Simulation summary

[r2SCAN+rVV10] a single Ru adatom on Cu(100) with Pb in a quarter of its top layer (remark: this method missed its lab check on metal adatoms; the added element's arrangement is assumed; one such structure, met by chance): adsorption energy of the atom from vacuum, after it has incorporated into or reconstructed the surface = -5.503 eV